Computed values

Formula, Case, Functional, Remark, Ir-C bond length in the transition state (breaking bond) [Å], net atomic Bader charges summed over the adsorbate in the transition state [e], ZPE(TS) − ZPE(reactant state) [eV]
reaction Ir(EtCp)(cod)* → Ir(cod)* + (EtCp)* on Ir(211) precovered with 7.7 NH per nm², "1.82 nm² cell, cod: 1,5-cyclooctadiene", rev-vdW-DF2, the saddle has no imaginary mode on a rigid slab; DFT didn't follow the whole path, 2.51, 0.05, -0.07